First-principles data

gaseous SiH2FBr⁺, doublet, cation of: bromofluorosilane / ωB97X-D3(BJ) / largest F-Si-H angle 115 degrees / H-Si-H angle 122 degrees